Calculated properties

r2SCAN+rVV10 gives monoclinic C11H8N4 in P21/m, monoclinic a me* of 1.40 m₀. r2SCAN+rVV10 predicts that rhombohedral HgAsP in R3m, rhombohedral has a me* of 0.21 m₀. r2SCAN+rVV10 predicts that C18H26N4O12Zn in P-1 has a me* of 11.00 m₀. r2SCAN+rVV10 predicts that monoclinic C13H10Cl2N2O in C2/c, monoclinic has a me* of 2.40 m₀.